formula & space group & system & method & remark & A_iso(¹³C) [MHz] & dipolar ¹³C hyperfine coupling constant T (A∥ = a_iso + 2T) [MHz] & atomic spin population (Voronoi partitioning) [electrons] \\
\hline
4H-SiC & P63mc & Be-on-C substitution (Be_C), 4H polytype, charge +1, spin 3/2, on the quasi-cubic site of C, about C3v symmetry, nucleus: C with 4 Si at 1.87 to 1.89 Å, 3.12 Å from the atom with the most spin, mean of 6 alike & PBEsol on HSE06 geometries & this charge is never the stable one & 4.35 & 2.33 & 0.071 \\